crystal, case, theory, remark, reaction energy of the ligand's uptake [eV]
amorphous HfO2 (6.7 F nm⁻²), "reaction Hf(HCOO)2* + F* + HCOOH(g) → Hf(HCOO)3* + HF(g) at a top Hf atom (originally bonded to 5 F and 1 O), 1.19 nm² supercell", ωB97M-V//r2SCAN+rVV10, "not checked against measurements; a state may be metastable; one patch of a glass that a learned potential made; the surface is metastable, as it has a lower form", 0.07
surface site with coordination number 5 on α-AlF3(01-12), "reaction AlCl* + F* + SiCl4(g) → AlCl2* + SiFCl3(g) at a top Al atom (originally bonded to 5 F), 1.92 nm² supercell", r2SCAN+rVV10, not checked against measurements; a state may be metastable, -0.02
fluorinated α-Al2O3(0001) with 10.2 F/nm², "reaction AlI* + F* + SiI4(g) → AlI2* + SiFI3(g) at a top Al atom (originally bonded to 3 F and 3 O), rebuilt surface, 1.37 nm² simulation cell", rev-vdW-DF2//r2SCAN+rVV10, "not checked against measurements; a state may be metastable; the starting site has a lower form; the surface has many rebuilt forms, and lower ones may exist", -0.14
(100) surface of HfF4 with one extra HfF4 unit, "reaction Hf(hfac)* + F* + Hhfac(g) → Hf(hfac)2* + HF(g) at the added Hf atom (originally bonded to 6 F), 1.52 nm² supercell", r2SCAN+rVV10, not checked against measurements, -0.63